Computed values

With DFT (PBE), we obtain for TlI (space group I4/mmm) (under +1% of biaxial strain in the (001) plane) an a-axis lattice constant of 5.089 angstrom and a lattice parameter c of 7.112 angstrom.
With DFT (PBE), we obtain for Cs3RbCl4 (space group Cmmm) an a-axis lattice constant of 8.301 angstrom, a b of 16.59 angstrom and a lattice parameter c of 4.147 angstrom.
With DFT (PBE), we obtain for β-cesium lead iodide an a-axis lattice constant of 8.834 angstrom, a lattice parameter c of 6.508 angstrom, a crystallographic density D_x of 4.713 g/cc, a mean NN distance of 3.385 angstrom and an average nearest-neighbor distance around Pb (CN = 6) of 3.236 angstrom. When CsPbI3 (P4/mbm) is measured, a = 8.827, c = 6.299 Å (β, tetragonal perovskite, high-temperature phase).
With DFT (PBEsol), we obtain for a sheet of In2GaSe3 an a-axis lattice constant of 3.901 angstrom, a b of 20.34 angstrom, a mean NN distance of 2.541 angstrom, a thickness d from the bottommost to the topmost atom of 5.350 angstrom and an average nearest-neighbor distance around Ga (CN = 4) of 2.507 angstrom.
With DFT (PBEsol), we obtain for TiZrBa₂O₆ (space group P4mm, #99) an a-axis lattice constant of 5.730 angstrom and a lattice parameter c of 4.168 angstrom.
Calculations on ZrHfN₂ (space group Pmmn, #59) with DFT (PBEsol) yield an a-axis lattice constant of 3.143 angstrom, a b of 5.413 angstrom, a lattice parameter c of 5.447 angstrom, a crystallographic density D_x of 10.67 g/cc, a mean NN distance of 2.251 angstrom and a minimum interatomic distance of 2.242 angstrom.
Calculations on P substituting for O (site 2 of 4) in Zn₃CdO₄ (space group P3m1, #156) (site fraction 1/16) with DFT (PBEsol) yield an a-axis lattice constant of 3.328 angstrom, a lattice parameter c of 11.08 angstrom, a doped-site bond distance d_avg, averaged over the 4 nearest neighbours of 2.242 angstrom and a volumetric strain based on volume per atom of 3.401 %.
Calculations on CuCoSi₂ (space group Pmc2₁, #26) with DFT (PBEsol) yield an a-axis lattice constant of 3.327 angstrom, a b of 5.646 angstrom and a lattice parameter c of 5.178 angstrom.